| Formula | Symmetry | System | Functional | Remark | Result | experiment |
|---|---|---|---|---|---|---|
| zincblende MgSe | - | (001) plane strained biaxially by +1.5% | r2SCAN meta-GGA | - | onset of strong absorption (10 per μm) 4.474 eV; reflectance at 589 nm 14.18 %; refractive index at 589 nm 2.208; extinction coefficient at 589 nm 0.000; refractive index at 193 nm 1.916; extinction coefficient at 193 nm 1.747 | unstrained MgSe (rock salt, Fm-3m): refractive index 2.44 (at 589 nm) |
| ordered Mg0.5Zn0.5S | #26 | uniaxial strain ε = -3.6% along [010] | HSE06 hybrid DFT | - | lattice constant a 3.983 Å; lattice constant b 6.564 Å; lattice constant c 6.429 Å; density 3.039 g/cm³; mean distance to the nearest neighbour 2.363 Å; shortest distance from S to its first shell of neighbours 2.333 Å | - |
| In4Ga2AlAs7 | #5 | (001) plane strained biaxially by -0.8% | HSE06 hybrid DFT | - | calculated smallest direct gap 0.978 eV; energy relative to the unstrained cell 1.241 meV/atom; mean in-plane stress, positive in tension -1.034 GPa | - |
| ZrSeS | #115 | - | r2SCAN meta-GGA | - | density 4.437 g/cm³; mean distance to the nearest neighbour 2.602 Å; lattice constant a 7.542 Å; lattice constant c 10.65 Å; mean distance from the Zr site to its 6 nearest neighbours 2.636 Å | - |
| TiNb3S6Se2 | #166 | - | PET-OMAD-S (machine-learned potential) | without LO-TO splitting | top optical phonon 353 cm-1 | - |
| Nb2In | #63 | - | HSE06 hybrid DFT | - | energy of formation -0.06 eV/atom | - |
| Y2Hf3N4 | #164 | - | BEEF-vdW | - | density of states within about 0.2 eV of the Fermi level 0.303 states/eV per atom | - |
| Al2CuAgO4 | #187 | - | r²SCAN+D4 | - | calculated band gap 1.37 eV | - |